According to WC, BaPt₂Al₂ [I4/mmm] has a N(E) within ~0.4 eV of EF of 0.505 states/eV per atom.

According to hybrid DFT (HSE06), a neutral vacancy on the Pb sublattice (VPb) in Pb₂AlTaO₆ [Fm3̄m] (periodic cell with 30 atoms) has a calculated maximum gap around the Fermi energy of 2.379 eV and a calculated E_gap (HOMO-LUMO) of 1.190 eV.

At the GAM level, Pb₅S₂SeTe₂ [C2/m] shows a hole effective mass mh* harmonically averaged over directions of 0.172 m0.

According to r2SCAN+D3(BJ)+SOC, an ultrathin sheet of MgI₂ [P3m1] (4-layer-thick film) has an electron affinity of 2.6 eV.

According to AM05, the (110) facet of Ba₂ZnIn [Fm3̄m] (film thickness 5.8 Å) has a calculated E_gap of 0.0 eV.

According to GAM, Zr4RuPd [P4/mmm] has a N(E) within ~0.4 eV of EF of 0.906 states/eV per atom.

At the hybrid DFT (HSE06) level, the (001) surface of CdGa2GeO6 [C2/c] (5.2 Å film) shows a calculated Eg (direct) of 3.431 eV.

According to OFR2, RhPt [P4/nmm] (remark: doubtful: it includes the strain energy of another functional's geometry) has a formation enthalpy of 0.0 eV/atom.